Calculated properties

r2SCAN+rVV10 with HSE06 band edges predicts that a Si_P center in zinc-blende indium phosphide in F-43m (μi = μi(pure element) for every species) (remark: not checked against measurements) has a formation energy (EF = Eg/2) of 1.76 eV and an energetically most favorable charge state, Fermi level halfway between VBM and CBM of -1 e.